Al32O47 (C2, No. 5) (wavelength: 193, thickness: 2000, diameter: 50, bias: 3, gap: HSE06, bands: semilocal) was studied in AMSET (on r²SCAN's bands), where its mobility of electrons in the photodiode equals 90.3 cm²/(V s) and its mobility of holes in the photodiode equals 3.7 cm²/(V s).
Within AMSET (on r²SCAN's bands), Ge8Se7S (P-1, No. 2) (wavelength: 670, thickness: 2500, diameter: 30, bias: 5, gap: HSE06, bands: semilocal, hole mobility: 60, shift: -0.2) (remark: with an input set by hand) is found to have a mobility of electrons in the photodiode of 250.8 cm²/(V s).